Simulation summary

1. NdPS (space group Pnma), at 300 K: r²SCAN lattice thermal conductivity (a) 6.2 W/(m K), lattice thermal conductivity (b) 8.2 W/(m K), lattice thermal conductivity (c) 3.3 W/(m K)
2. La5B4N9 (space group Pbcm), at T = 600 K: r²SCAN lattice thermal conductivity (a) 1.1 W/(m K), lattice thermal conductivity (b) 1.2 W/(m K), lattice thermal conductivity (c) 1.3 W/(m K)
3. Ir6Ca4O19 (space group I23): r²SCAN nearest neighbours (Ir–O) 1.93 Å, nearest neighbours (Ca–O) 2.25 Å
4. barium nickel tantalate (space group P-3m1), at T = 300 K: r2SCAN+U frequency below which heat is carried (50%) 70 cm-1, frequency below which heat is carried (90%) 307 cm-1
5. LaPS (space group Pnma), at T = 600 K: r²SCAN (remark: metallic, and in good metals electrons carry most of the heat; the lattice part leaves out scattering by electrons, so may be too high) lattice thermal conductivity (a) 1.7 W/(m K), lattice thermal conductivity (b) 4.7 W/(m K), lattice thermal conductivity (c) 3.4 W/(m K)
6. CdIn2Se4 (space group I-42m): r2SCAN and r2SCAN+rVV10 (remark: signs depend on the cell's orientation) electrons' part of the Pockels coefficient (r41) 3.55 pm/V, electrons' part of the Pockels coefficient (r63) 3.44 pm/V
7. vanadium(II) fluoride (space group P4_2/mnm): r2SCAN+U (remark: without LO-TO splitting) top optical phonon 497 cm⁻¹
8. GeO2N (space group Pm): r2SCAN+rVV10 and r2SCAN (remark: signs depend on the cell's orientation) piezoelectric strain coefficient (d31) 0.4 pC/N, piezoelectric strain coefficient (d32) 0.0 pC/N, piezoelectric strain coefficient (d33) 0.2 pC/N, piezoelectric strain coefficient (d35) 4.2 pC/N
9. AlIrFeZr (space group F-43m): r²SCAN mean on site force constant (Zr) 280 N/m, mean on site force constant (Fe) 154 N/m, mean on site force constant (Ir) 239 N/m, mean on site force constant (Al) 139 N/m
10. C2H2N8O3Pb (space group C2/c), conduction electrons: r2SCAN + SOC highest power factor over relaxation time (300 K) 8.3 ×10¹⁰ W/(m K² s), highest power factor over relaxation time (600 K) 11 ×10¹⁰ W/(m K² s), highest power factor over relaxation time (900 K) 12 ×10¹⁰ W/(m K² s)
11. AlGaZnSe4 (space group I-4), at T = 300 K: r²SCAN lattice thermal conductivity 9.5 W/(m K), isotopically pure lattice thermal conductivity 9.8 W/(m K), lattice thermal conductivity in 100 nm grains 4.4 W/(m K), lattice thermal diffusivity 6.0 mm²/s, isochoric heat capacity 1.59 MJ/(m³ K), heat capacity weighted anharmonic linewidth percent of frequency 0.75
12. NH4BAsO4F (space group Cc): r2SCAN+rVV10 and r2SCAN strongest infrared line 900 cm-1, strongest infrared line's intensity 1258 km/mol, total infrared intensity 8977 km/mol, highest polar longitudinal frequency 3496 cm-1
13. luzonite AlGa3As4 (space group P-43m), hole carriers: r2SCAN + SOC highest power factor over relaxation time (300 K) 8.9 ×10¹⁰ W/(m K² s), highest power factor over relaxation time (600 K) 32 ×10¹⁰ W/(m K² s), highest power factor over relaxation time (900 K) 65 ×10¹⁰ W/(m K² s)
14. niobium oxide dibromide (space group C2): r2SCAN+rVV10 mean phonon frequency (Nb) 216 cm-1, mean phonon frequency (O) 388 cm-1, mean phonon frequency (Br) 131 cm-1
15. OsSc4Cl4 (space group C2/c), at T = 300 K: r²SCAN frequency below which heat is carried (50%) 51 cm-1, frequency below which heat is carried (90%) 144 cm-1
16. NbCu3Se3S (space group R3m), at T = 600 K: r²SCAN median free path (heat carriers) 30 nm, median speed (heat carriers) 2.0 km/s, median lifetime (heat carriers) 13 ps